DFT results

## akimotoite (MgSiO3) (R-3)
GW (G₀W₀@PBEsol) results
theoretical direct band gap: 8.428 eV
measured: MgSiO3 (enstatite, Pbca): band gap = 8.8 eV (300 K, normal-incidence specular reflectance)

## InGaZnO4 (R3m), +1.5% (0001) biaxial strain, out-of-plane dimension fixed
HSE03 results
theoretical direct band gap: 2.444 eV
measured: unstrained InGaZnO4 (R-3m): band gap = 3.5 eV (single crystal)